DFT results

monoclinic Cs2SmYS4 (cesium samarium yttrium sulfide) [P2/m, monoclinic] | r2SCAN+rVV10 | conduction-band effective mass along b: 0.47 m₀ | me* at 4° from a: 0.48 m₀ | electron mass 4° off the ab-plane normal: 0.59 m₀